formula, symmetry, system, method, result
L12 Pt3Sn, Pm-3m, -, SCAN, density of states within about 0.2 eV of the Fermi energy 0.294 states/eV per atom; average v_F 3.370 10⁵ m/s
ZrSi2O6, C2, with the lattice vectors of GeSi2O6, HSE06 hybrid DFT, calculated bandgap 7.09 eV
TaSi7C8, R3m, [0001] axis strained uniaxially by +2.4%, GFN1-xTB (tight binding), calculated bandgap 0.00 eV
SnPt3S2Se6, -, atomically thin sheet, RPBE, IP 5.35 eV